{"compound": "monoclinic K3Pd8Hg", "space_group": "Cm, no. 8", "system": "H_i defect", "method": "DFT-r2SCAN", "H binding energy (one added atom) [eV]": 0.63, "relaxation volume Ω_rel of an interstitial hydrogen atom [Å^3]": 5.7, "net cell magnetic moment change ΔM for one added H atom [μB]": -0.39}
{"compound": "Ca8Pd7ThF48", "space_group": "R-3", "method": "DFT-HSE06", "E_f [eV/atom]": -2.62}
{"compound": "NaNi17CuIn36Sn5", "space_group": "P1", "system": "(010) surface", "method": "DFT-r2SCAN", "r2SCAN energy change on adsorption of CO2 without dissociation [eV]": -0.51}
{"compound": "Ga7AlO12", "space_group": "R-3", "method": "DFT-HSE06", "computed VBM–CBM gap [eV]": 5.01}
{"compound": "spinel Sn2GeN4", "method": "r2SCAN+rVV10", "magnetic moment per atom [μ_B/atom]": 0.00}
{"compound": "monoclinic Sr3MoO6", "space_group": "P21/c, no. 14", "system": "element: O", "method": "DFT-r2SCAN", "O vacancy formation energy E_vac at the surface [eV]": 4.21}
{"compound": "triclinic V5O9", "space_group": "P-1, no. 2", "method": "DFT-r2SCAN", "E_f [eV/atom]": -2.57, "measured": "formation enthalpy -3380.4 kJ/mol (298 K)"}
{"compound": "cubic Sr4Al6O13", "space_group": "I-43m, no. 217", "method": "DFT-r2SCAN", "computed VBM–CBM gap [eV]": 3.86}
{"compound": "monoclinic SrHf2ZrN4", "space_group": "P2/m, no. 10", "method": "DFT-r2SCAN", "B0 [GPa]": 216}
{"compound": "orthorhombic disodium ditungstate", "space_group": "Cmc21, no. 36", "method": "DFT-r2SCAN", "E_f [eV/atom]": -2.33, "measured": "Na2W2O7 (Cmce): formation enthalpy -574.8 kcal/mol (298 K)"}
{"compound": "orthorhombic ordered GaSb0.125As0.875", "space_group": "Pmn21, no. 31", "method": "DFT-r2SCAN", "magnetic moment per atom [μ_B/atom]": 0.00}
{"compound": "hexagonal Sc2Cd3Sn3", "space_group": "P63/mcm, no. 193", "method": "DFT-r2SCAN", "cell volume per atom [Å³ per atom]": 24.4}
{"compound": "cubic Sc5Sb3O12", "space_group": "I-43m, no. 217", "method": "DFT-r2SCAN", "magnetic moment per atom [μ_B/atom]": 0.00}
{"compound": "triclinic MnAl4Cr3O12", "space_group": "P-1, no. 2", "method": "r2SCAN+U", "shear modulus G [GPa]": 122, "Young's modulus E [GPa]": 312}
{"compound": "BeSi16C13N2", "space_group": "Pm", "method": "DFT-r2SCAN", "calculated density [g/cc]": 3.17, "cohesive energy [eV/atom]": 6.06}
{"compound": "V2W3O14", "space_group": "P1", "system": "(001) surface", "method": "r2SCAN+rVV10", "ionization energy (IE) calculated with a semilocal XC functional [eV]": 9.05, "semilocal EA [eV]": 7.02}
{"compound": "orthorhombic LiTlZnO3", "space_group": "C2221, no. 20", "method": "DFT-r2SCAN", "r2SCAN high-frequency relative permittivity": 5.59}
{"compound": "CF-type calcium monoaluminate(101) slab", "method": "DFT-r2SCAN", "E_surf [J m-2]": 1.71}
{"compound": "hexagonal In3Mo2S7", "space_group": "P-6, no. 174", "method": "optB86b-vdW", "magnetic moment per atom [μ_B/atom]": 0.00}
{"compound": "triclinic Mg4S5Cl6", "space_group": "P-1, no. 2", "method": "DFT-r2SCAN", "computed VBM–CBM gap [eV]": 2.87}
{"compound": "alpha-tin(II) sulfide", "method": "DFT-r2SCAN", "shear modulus G [GPa]": 18, "Young's modulus E [GPa]": 44, "measured": "shear modulus 14.5 GPa (ultrasonic pulse echo), Young's modulus 39.6 GPa (ultrasonic pulse echo)"}
{"compound": "trigonal TlSnNb2S4", "space_group": "P-3m1, no. 164", "method": "DFT-PBEsol", "E_f [eV/atom]": -0.94}
{"compound": "CsGaSe2-mC16", "method": "r2SCAN+rVV10", "shear modulus G [GPa]": 8, "Young's modulus E [GPa]": 21}
{"compound": "rhombohedral Al3VO6", "space_group": "R3, no. 146", "method": "SCAN", "cell volume per atom [Å³ per atom]": 8.9}
{"compound": "monoclinic TiWO5", "space_group": "Cc, no. 9", "method": "DFT-r2SCAN", "calculated density [g/cc]": 5.03, "E_hull (compound itself excluded from the hull) [meV atom⁻¹]": 103, "cohesive energy [eV/atom]": 6.48}
{"compound": "cubic CsRbS", "space_group": "F-43m, no. 216", "method": "vdW-DF-cx", "computed VBM–CBM gap [eV]": 2.02}
{"compound": "hexagonal Zr5CSb3(21-30) slab", "space_group": "P63/mcm, no. 193", "method": "DFT-PBEsol", "WF [eV]": 4.15}
{"compound": "monoclinic Ti3HBr5", "space_group": "Cm, no. 8", "method": "rev-vdW-DF2", "calculated density [g/cc]": 4.72, "E_hull (compound itself excluded from the hull) [meV atom⁻¹]": 132}
{"compound": "CuMg3AlTe5", "space_group": "P1", "system": "(10-1) surface", "method": "r2SCAN+rVV10", "E_surf [J m-2]": 0.56}
{"compound": "α-AgVO3", "space_group": "C2/c", "method": "DFT-r2SCAN", "E_f [eV/atom]": -1.85}
{"compound": "orthorhombic RbPbLaF6", "space_group": "Imm2, no. 44", "method": "r2SCAN+U", "magnetic moment per atom [μ_B/atom]": 0.00}
{"compound": "cubic Ti3TaN4", "space_group": "Pm-3m, no. 221", "method": "r2SCAN+rVV10", "E_f [eV/atom]": -1.81}